Within rev-vdW-DF2, the band of the O-H stretch of OH bonded to Ga and In (one mode per cell) at the reacting site before the step O-HfCl3* + H2O → O-HfCl2(OH)* + HCl (earlier: HfCl4 binds at O-H and loses Cl as HCl) on amorphous InGaZnO₄ with 6.9 OH/nm² (1.2 nm² cell) (remark: such values missed their lab check in r2SCAN+rVV10; one small patch, and a learned potential made the glass; other bonds also changed, which the equation doesn't show) is found to have a harmonic vibrational frequency of 3629 cm^-1.